At the r²SCAN ΔSCF on r²SCAN+rVV10 geometries level, a surface O atom (bonded to Si, and to Hf of the adsorbate; 0.6 Å below the adsorbate-free surface's top heavy atom; one of 2 alike) beside the adsorbed product of the step O-H* + O-Hf(NEt2)3* → (O)2Hf(NEt2)2* + HNEt2 (earlier: Hf(NEt2)4 binds at O-H and loses NEt2 as HNEt2) on a-SiO₂ with OH coverage of 4.1 nm⁻² (adsorbed at a surface density of 0.69 × 10¹⁴ per cm²) (remark: its lab check passed, but had no case like this; one small patch, and a learned potential made the glass; the surface is metastable, as it has a lower form; the product may have lower forms) shows an O 1s BE (vs. E_vac of the adsorbate-free surface, one-point calibration to experiment) of 536.48 eV, a binding energy offset of the oxygen 1s photoemission peak from the substrate's own peak of -1.72 eV, a ΔBE_initial(O 1s) vs. substrate peak of -1.18 eV and a final-state term of ΔE_B(O 1s) relative to the substrate peak of -0.54 eV.
At the r²SCAN ΔSCF on r²SCAN+rVV10 geometries level, a surface O atom (bonded to 2 Al, and to Ga of the adsorbate; accepting an H bond from O; level with the adsorbate-free surface's top heavy atom) beside the adsorbed product of the step O-H* + GaEt3 → O-GaEt2* + C2H6 on (0001)-oriented α-Al₂O₃ with its surface hydroxylated to 15.3 bridging OH per nm² (adsorbed at a surface density of 0.73 × 10¹⁴ per cm²) (remark: its lab check passed, but had no case like this; the product may have lower forms) shows an O 1s BE (vs. E_vac of the adsorbate-free surface, one-point calibration to experiment) of 533.62 eV, a binding energy offset of the oxygen 1s photoemission peak from the substrate's own peak of -0.62 eV, a ΔBE_initial(O 1s) vs. substrate peak of -0.65 eV and a final-state term of ΔE_B(O 1s) relative to the substrate peak of 0.03 eV.
At the PBEsol ΔSCF on r²SCAN+rVV10 geometries level, a surface O atom (bonded to 2 Hf, and to In of the adsorbate; level with the adsorbate-free surface's top heavy atom) beside intact adsorbed InMe3 on HfO₂(-111) (monoclinic, clean surface) (adsorbed at a surface density of 0.76 × 10¹⁴ per cm²) (remark: its lab check passed, but had no case like this) shows an O 1s BE (vs. E_vac of the adsorbate-free surface, one-point calibration to experiment) of 534.92 eV and a binding energy offset of the oxygen 1s photoemission peak from the substrate's own peak of -0.73 eV.
At the HSE06 ΔSCF on r²SCAN+rVV10 geometries level, a surface O atom (bonded to 2 Zr, and to Hf of the adsorbate; level with the adsorbate-free surface's top heavy atom) beside the adsorbed product of the step Hf(NMe2)4 → Hf(NMe2)3* + NMe2* on bare monoclinic ZrO2(-111) (coverage 0.75 per nm²) (remark: its lab check passed, but had no case like this; the product may have lower forms) shows an O 1s BE (vs. E_vac of the adsorbate-free surface, one-point calibration to experiment) of 535.03 eV and a binding energy offset of the oxygen 1s photoemission peak from the substrate's own peak of -0.15 eV.